Simulation summary

compound  space group  functional  remark  enthalpy of mixing ΔH_mix from the P63mc end members ZrPdGe and HfPdGe [meV/atom]
HfZr3Pd4Ge4  Cm  hybrid DFT (HSE06)  doubtful: it includes the strain energy of another functional's geometry  -0.791